Computed values

Within DFT (r2SCAN), Sr2Mn3As2O2 (I4/mmm) is found to have a mean atomic volume of 17.7 Å³ per atom.
Se on Br's site in PrOBr (P4/nmm) was studied in r²SCAN+rVV10 with HSE06 band edges, where its ZPL energy for electron capture by the 0 charge state equals 3.68 eV, its Franck–Condon relaxation energy on electron trapping by the 0 charge state equals 0.74 eV, its mean phonon energy of the q → q − 1 electron-capture transition with q = 0 equals 34 meV, its lower-bound estimate of the Huang–Rhys parameter S for electron trapping in charge state 0 equals 21.9, its classical NMP barrier (e⁻ capture, initial charge state 0) equals 2.89 eV and its photoluminescence peak energy for radiative recombination of a conduction-band electron with the defect in charge state 0 equals 2.94 eV.
A nitrogen-for-oxygen substitution paired with a nitrogen-for-oxygen substitution in magnesium oxide was studied in DFT (r2SCAN) (remark: N_O–N_O(+4) may not be converged), where its (4+/3+) charge transition level above the VBM equals -0.44 eV.
Lithium in an interstitial position paired with a lanthanum-for-hafnium substitution in monoclinic hafnium oxide (P2_1/c, #14) was studied in PBE0, where its (2+/+) charge transition level above the VBM equals 0.55 eV and its (+/0) charge transition level above the VBM equals 1.00 eV.
A zirconium-for-yttrium substitution paired with a germanium-for-yttrium substitution in cubic yttrium oxide was studied in hybrid DFT (HSE06), where its pairing energy (Fermi level at the host's own trapped hole's level, positive = bound) equals -0.08 eV, its pairing energy (Fermi level in the middle of the gap, positive = bound) equals -0.08 eV and its pairing energy (neutral defects, positive = bound) equals 2.67 eV.
Within r²SCAN+U, a neutral vacant oxygen site in Ni3Sb4O6F6 (I-43m, #217) (O-rich limit) is found to have an E_form of 3.90 eV.
Within hybrid DFT (HSE06), the (001) surface of Ba3In2P4 (C2/c) (ending in half a plane of Ba over In, from the bulk band edges) is found to have an EA of 1.84 eV.
A lanthanum-for-calcium substitution paired with a lanthanum-for-calcium substitution in alpha-calcium fluoride was studied in PBE0 (remark: the host may rearrange around La_Ca–La_Ca(-1)), where its (0/-) charge transition level above the VBM equals 8.96 eV.